DFT results

When Pt₅ScSb (space group No. 123) is calculated with r²SCAN (remark: metallic, and in good metals electrons carry most of the heat), the bulk over shear modulus is 2.59, the longitudinal sound speed is 4.32 km/s, the transverse sound speed is 2.18 km/s, the mean sound speed is 2.44 km/s, the Debye temperature is 281 K and the minimum lattice thermal conductivity is 0.72 W/(m K).
We ran r²SCAN on Zn₄Pt₃RhLa₂ (space group No. 115) (remark: metallic, and in good metals electrons carry most of the heat) and found that its bulk over shear modulus is 5.83, its longitudinal sound speed is 3.68 km/s, its transverse sound speed is 1.37 km/s, its mean sound speed is 1.56 km/s, its Debye temperature is 174 K and its minimum lattice thermal conductivity is 0.50 W/(m K).